Calculations on one impact of a neutral 35 eV Ar atom on amorphous SiO2 with 1.4 free OH per nm² (incident along the normal, aimed at a point 0.1 Å from the highest Si atom, on a line that passes 1.28 Å from O at the top and 1.96 Å from H 0.1 Å above the top, slab at 0 K, at the moment of the greatest force on the projectile) with r2SCAN meta-GGA (remark: not checked against measurements; one trajectory, not a mean; a learned potential made the glass) yield a relative potential energy (reference: substrate at rest, projectile far from the surface) of 16.41 eV.
Calculations on the gas-phase ion-pair formation e⁻ + AlF(NH2) → Al(NH2)⁺ + F⁻ + e⁻ with CCSD(T)//ωB97X-D3(BJ) (remark: not checked against measurements) yield a thermochemical threshold E_th(0 K) of 10.06 eV.
With LAK on r2SCAN geometries, we obtain for an O atom (bonded to 2 In, 1 Ga and 1 Zn; 3.70 Å from the defect) at interstitial H (charge -1; as H on metal; nearest metals Zn at 1.7 Å, Zn at 1.8 Å, In at 2.2 Å, Zn at 2.5 Å and In at 3.2 Å) in a-InGaZnO4 (remark: such values missed their lab check; a learned potential made the glass; usually not the lowest form at this charge) a ¹⁷O quadrupole coupling C_Q (eQV_zz/h) of -2.59 MHz.
Calculations on a Zn atom (bonded to 4 O; 3.96 Å from the defect) at an O vacancy holding one H (charge +1; as H on metal; the missing O was bonded to 1 Ga and 3 Zn; nearest metals Zn at 1.7 Å, Zn at 1.8 Å, Zn at 2.6 Å, Ga at 3.2 Å and Ga at 3.2 Å) in amorphous gallium zinc oxide with an atomic Ga:Zn ratio of 1:1 with HSE06 on r2SCAN geometries (remark: such values missed their lab check; a learned potential made the glass; includes a lasting rearrangement of the glass) yield a ⁶⁷Zn quadrupole coupling constant (C_Q) of 18.2 MHz.
Calculations on Mn_Si in 4H-SiC (at the h site of Si, total magnetic moment 2 μ_B for q = +1 and 3 μ_B for q = 0) with DD-r2SCAN (remark: such values missed their lab check) yield a lattice relaxation energy in charge state +1, starting from the relaxed structure of charge state 0 of 0.35 eV, a S_HR in charge state +1, from the geometry of charge state 0 of 5.1, an effective phonon energy ħΩ in charge state +1, along the +1/0 configuration coordinate of 61 meV, a lattice relaxation energy in charge state 0, starting from the relaxed structure of charge state +1 of 0.40 eV, a S_HR in charge state 0, from the geometry of charge state +1 of 5.5 and an effective phonon energy ħΩ in charge state 0, along the +1/0 configuration coordinate of 64 meV.
Calculations on Mn_Ir at the (110) APB in cubic IrAl [Pm-3m, cubic] (R = 1/2[1-11], after in-plane sliding away from the ideal structure) with r2SCAN meta-GGA (remark: not checked against measurements; the reference site may not be converged; a structure wasn't relaxed in its final electronic state; the guest's magnetic state differs between sites) yield a ΔE_seg (site adjacent to the fault plane, nearest position, negative = segregation favored) of -0.139 eV.
Calculations on Ni_i in alpha-Al2O3 [R-3c, rhombohedral] (1 × 10^20 defects per cm^3, each with charge +2 and 2 unpaired electrons, no scattering by free carriers, mean over crystal directions) with PBEsol (partly with r2SCAN force constants) + T-matrix and Boltzmann transport (remark: the same calculation in r2SCAN missed its lab check on dopants that give free carriers; the defect's scattering is probably a little low; leaves out scattering by the defect's spin or reorientation) yield a lattice contribution to the thermal conductivity at 200 K of 47.3 W/m-K, a lattice contribution to the thermal conductivity at 400 K of 20.9 W/m-K and a lattice contribution to the thermal conductivity at 600 K of 14.1 W/m-K.
With PBE0-D3(BJ)//ωB97X-D3(BJ), we obtain for the gas-phase dissociative ionization e⁻ + TeHMe → TeMe⁺ + H + 2 e⁻ (remark: not checked against measurements) a thermochemical threshold E_th(0 K) of 10.95 eV.